Compound  Symmetry  System  Functional  Remark  Result
ZnSnAsP  I212121  holes  HSE06 + spin-orbit coupling  -  thermoelectric power at 600 K and a carrier density of 1e+18 cm⁻³ 566 μV/K; thermoelectric power at 600 K and a carrier density of 1e+19 cm⁻³ 371 μV/K; thermoelectric power at 600 K and a carrier density of 1e+20 cm⁻³ 196 μV/K; thermoelectric power at 600 K and a carrier density of 1e+21 cm⁻³ 77 μV/K
monoclinic lanthanum gallium nitride (La2GaN3)  C2/c, no. 15  free holes  HSE06 + spin-orbit coupling  -  thermoelectric power at 600 K and a carrier density of 1e+18 cm⁻³ 678 μV/K; thermoelectric power at 600 K and a carrier density of 1e+19 cm⁻³ 480 μV/K; thermoelectric power at 600 K and a carrier density of 1e+20 cm⁻³ 289 μV/K; thermoelectric power at 600 K and a carrier density of 1e+21 cm⁻³ 128 μV/K
SrSi6N8  Imm2  holes  r2SCAN + spin-orbit coupling  -  thermoelectric power at 600 K and a carrier density of 1e+18 cm⁻³ 761 μV/K; thermoelectric power at 600 K and a carrier density of 1e+19 cm⁻³ 563 μV/K; thermoelectric power at 600 K and a carrier density of 1e+20 cm⁻³ 365 μV/K; thermoelectric power at 600 K and a carrier density of 1e+21 cm⁻³ 171 μV/K
tetragonal barium gallium aluminum sulfide (BaGaAlS4)  P4/nbm, no. 125  free holes  r2SCAN + spin-orbit coupling  -  thermoelectric power at 600 K and a carrier density of 1e+18 cm⁻³ 692 μV/K; thermoelectric power at 600 K and a carrier density of 1e+19 cm⁻³ 494 μV/K; thermoelectric power at 600 K and a carrier density of 1e+20 cm⁻³ 300 μV/K; thermoelectric power at 600 K and a carrier density of 1e+21 cm⁻³ 122 μV/K
tetragonal potassium uranate  I4/mmm, no. 139  negative charge carriers (e⁻)  HSE06 + spin-orbit coupling  -  thermoelectric power at 600 K and a carrier density of 1e+18 cm⁻³ -695 μV/K; thermoelectric power at 600 K and a carrier density of 1e+19 cm⁻³ -497 μV/K; thermoelectric power at 600 K and a carrier density of 1e+20 cm⁻³ -300 μV/K; thermoelectric power at 600 K and a carrier density of 1e+21 cm⁻³ -125 μV/K
monoclinic barium orthogermanate  P2_1/c, no. 14  negative charge carriers (e⁻)  r2SCAN + spin-orbit coupling  -  thermoelectric power at 600 K and a carrier density of 1e+18 cm⁻³ -470 μV/K; thermoelectric power at 600 K and a carrier density of 1e+19 cm⁻³ -276 μV/K; thermoelectric power at 600 K and a carrier density of 1e+20 cm⁻³ -109 μV/K
CaTe2  I4/mcm  electrons  r2SCAN + spin-orbit coupling  The undoped crystal's own electrons and holes change the coefficient by 10 μV/K or more up to 10¹⁸ per cm³ at 300 K, up to 10¹⁹ at 600 K and up to 10²⁰ at 900 K, and the second set's often at heavier doping and lower temperature too. Those values hang on the gap, and on giving electrons and holes the same relaxation time. r2SCAN usually makes a gap too narrow. HSE06 gives these bands a gap of 0.58 eV  thermoelectric power at 600 K and a carrier density of 1e+18 cm⁻³ -86 μV/K; thermoelectric power at 600 K and a carrier density of 1e+19 cm⁻³ -302 μV/K; thermoelectric power at 600 K and a carrier density of 1e+20 cm⁻³ -348 μV/K; thermoelectric power at 600 K and a carrier density of 1e+21 cm⁻³ -170 μV/K
ZnB4O7  Cmcm  electrons  HSE06 + spin-orbit coupling  -  thermoelectric power at 600 K and a carrier density of 1e+18 cm⁻³ -534 μV/K; thermoelectric power at 600 K and a carrier density of 1e+19 cm⁻³ -337 μV/K; thermoelectric power at 600 K and a carrier density of 1e+20 cm⁻³ -156 μV/K; thermoelectric power at 600 K and a carrier density of 1e+21 cm⁻³ -55 μV/K
orthorhombic calcium zirconium oxide (Ca2ZrO4)  Pbam, no. 55  free holes  r2SCAN + spin-orbit coupling  -  thermoelectric power at 600 K and a carrier density of 1e+18 cm⁻³ 792 μV/K; thermoelectric power at 600 K and a carrier density of 1e+19 cm⁻³ 593 μV/K; thermoelectric power at 600 K and a carrier density of 1e+20 cm⁻³ 395 μV/K; thermoelectric power at 600 K and a carrier density of 1e+21 cm⁻³ 201 μV/K
SrTeS2  C2/c  holes  HSE06 + spin-orbit coupling  -  thermoelectric power at 600 K and a carrier density of 1e+18 cm⁻³ 765 μV/K; thermoelectric power at 600 K and a carrier density of 1e+19 cm⁻³ 567 μV/K; thermoelectric power at 600 K and a carrier density of 1e+20 cm⁻³ 368 μV/K; thermoelectric power at 600 K and a carrier density of 1e+21 cm⁻³ 168 μV/K
hexagonal intermetallic YbMgGa4  P-6m2, no. 187  negative charge carriers (e⁻)  HSE06 + spin-orbit coupling  -  thermoelectric power at 600 K and a carrier density of 1e+18 cm⁻³ -17 μV/K; thermoelectric power at 600 K and a carrier density of 1e+19 cm⁻³ -17 μV/K; thermoelectric power at 600 K and a carrier density of 1e+20 cm⁻³ -17 μV/K; thermoelectric power at 600 K and a carrier density of 1e+21 cm⁻³ -16 μV/K
weberite-type AlZnAg2F7  -  negative charge carriers (e⁻)  HSE06 + spin-orbit coupling  -  thermoelectric power at 600 K and a carrier density of 1e+18 cm⁻³ -505 μV/K; thermoelectric power at 600 K and a carrier density of 1e+19 cm⁻³ -309 μV/K; thermoelectric power at 600 K and a carrier density of 1e+20 cm⁻³ -132 μV/K
monoclinic TlVO2(SO4)·3H2O  P2_1, no. 4  negative charge carriers (e⁻)  HSE06 + spin-orbit coupling  -  thermoelectric power at 600 K and a carrier density of 1e+18 cm⁻³ -785 μV/K; thermoelectric power at 600 K and a carrier density of 1e+19 cm⁻³ -586 μV/K; thermoelectric power at 600 K and a carrier density of 1e+20 cm⁻³ -388 μV/K; thermoelectric power at 600 K and a carrier density of 1e+21 cm⁻³ -186 μV/K
cubic intermetallic CrGa4  Im-3m, no. 229  negative charge carriers (e⁻)  r2SCAN + spin-orbit coupling  The undoped crystal's own electrons and holes change the coefficient by 10 μV/K or more up to 10²⁰ per cm³ at 300 K, up to 10²⁰ at 600 K and up to 10²⁰ at 900 K, and the second set's often at heavier doping and lower temperature too. Those values, of which some even have their sign reversed, hang on the overlap, and on giving electrons and holes the same relaxation time. HSE06 gives these bands no gap  thermoelectric power at 600 K and a carrier density of 1e+18 cm⁻³ 26 μV/K; thermoelectric power at 600 K and a carrier density of 1e+19 cm⁻³ 25 μV/K; thermoelectric power at 600 K and a carrier density of 1e+20 cm⁻³ 16 μV/K; thermoelectric power at 600 K and a carrier density of 1e+21 cm⁻³ -36 μV/K
BaBiO(AsO4)  P-1  electrons  HSE06 + spin-orbit coupling  -  thermoelectric power at 600 K and a carrier density of 1e+18 cm⁻³ -681 μV/K; thermoelectric power at 600 K and a carrier density of 1e+19 cm⁻³ -483 μV/K; thermoelectric power at 600 K and a carrier density of 1e+20 cm⁻³ -289 μV/K; thermoelectric power at 600 K and a carrier density of 1e+21 cm⁻³ -111 μV/K
monoclinic CdSe2O5  C2/c, no. 15  negative charge carriers (e⁻)  r2SCAN + spin-orbit coupling  -  thermoelectric power at 600 K and a carrier density of 1e+18 cm⁻³ -660 μV/K; thermoelectric power at 600 K and a carrier density of 1e+19 cm⁻³ -462 μV/K; thermoelectric power at 600 K and a carrier density of 1e+20 cm⁻³ -268 μV/K; thermoelectric power at 600 K and a carrier density of 1e+21 cm⁻³ -103 μV/K
monoclinic barium gold scandium selenide (BaAuScSe3)  P2_1/m, no. 11  negative charge carriers (e⁻)  r2SCAN + spin-orbit coupling  The undoped crystal's own electrons and holes change the coefficient by 10 μV/K or more up to 10¹⁹ per cm³ at 600 K and up to 10¹⁹ at 900 K, and the second set's often at heavier doping and lower temperature too. Those values hang on the gap, and on giving electrons and holes the same relaxation time. r2SCAN usually makes a gap too narrow. HSE06 gives these bands a gap of 0.87 eV  thermoelectric power at 600 K and a carrier density of 1e+18 cm⁻³ -198 μV/K; thermoelectric power at 600 K and a carrier density of 1e+19 cm⁻³ -332 μV/K; thermoelectric power at 600 K and a carrier density of 1e+20 cm⁻³ -156 μV/K; thermoelectric power at 600 K and a carrier density of 1e+21 cm⁻³ -38 μV/K
hexagonal strontium indium phosphide (SrIn2P2)  P6_3/mmc, no. 194  negative charge carriers (e⁻)  HSE06 + spin-orbit coupling  -  thermoelectric power at 600 K and a carrier density of 1e+18 cm⁻³ -407 μV/K; thermoelectric power at 600 K and a carrier density of 1e+19 cm⁻³ -262 μV/K; thermoelectric power at 600 K and a carrier density of 1e+20 cm⁻³ -208 μV/K; thermoelectric power at 600 K and a carrier density of 1e+21 cm⁻³ -94 μV/K
tetragonal ordered Sr0.5Ca0.5O  P4/mmm, no. 123  negative charge carriers (e⁻)  r2SCAN + spin-orbit coupling  -  thermoelectric power at 600 K and a carrier density of 1e+18 cm⁻³ -617 μV/K; thermoelectric power at 600 K and a carrier density of 1e+19 cm⁻³ -419 μV/K; thermoelectric power at 600 K and a carrier density of 1e+20 cm⁻³ -227 μV/K; thermoelectric power at 600 K and a carrier density of 1e+21 cm⁻³ -76 μV/K
monoclinic Bi2WO10Te2  C2/c, no. 15  free holes  r2SCAN + spin-orbit coupling  -  thermoelectric power at 600 K and a carrier density of 1e+18 cm⁻³ 691 μV/K; thermoelectric power at 600 K and a carrier density of 1e+19 cm⁻³ 493 μV/K; thermoelectric power at 600 K and a carrier density of 1e+20 cm⁻³ 298 μV/K; thermoelectric power at 600 K and a carrier density of 1e+21 cm⁻³ 127 μV/K
hexagonal lanthanum copper oxide (LaCuO2)  P6_3/mmc, no. 194  negative charge carriers (e⁻)  r2SCAN + spin-orbit coupling  -  thermoelectric power at 600 K and a carrier density of 1e+18 cm⁻³ -709 μV/K; thermoelectric power at 600 K and a carrier density of 1e+19 cm⁻³ -510 μV/K; thermoelectric power at 600 K and a carrier density of 1e+20 cm⁻³ -315 μV/K; thermoelectric power at 600 K and a carrier density of 1e+21 cm⁻³ -136 μV/K
melilite-type Be2Y2GeO7  -  free holes  r2SCAN + spin-orbit coupling  The holes are so heavy that they may hop rather than move in bands, which the calculation assumes  thermoelectric power at 600 K and a carrier density of 1e+18 cm⁻³ 846 μV/K; thermoelectric power at 600 K and a carrier density of 1e+19 cm⁻³ 648 μV/K; thermoelectric power at 600 K and a carrier density of 1e+20 cm⁻³ 449 μV/K; thermoelectric power at 600 K and a carrier density of 1e+21 cm⁻³ 251 μV/K
YAgSe2  P-421m  holes  HSE06 + spin-orbit coupling  -  thermoelectric power at 600 K and a carrier density of 1e+18 cm⁻³ 503 μV/K; thermoelectric power at 600 K and a carrier density of 1e+19 cm⁻³ 307 μV/K; thermoelectric power at 600 K and a carrier density of 1e+20 cm⁻³ 134 μV/K; thermoelectric power at 600 K and a carrier density of 1e+21 cm⁻³ 87 μV/K
AgGaAl4S8  P-42m  holes  HSE06 + spin-orbit coupling  -  thermoelectric power at 600 K and a carrier density of 1e+18 cm⁻³ 711 μV/K; thermoelectric power at 600 K and a carrier density of 1e+19 cm⁻³ 513 μV/K; thermoelectric power at 600 K and a carrier density of 1e+20 cm⁻³ 315 μV/K; thermoelectric power at 600 K and a carrier density of 1e+21 cm⁻³ 122 μV/K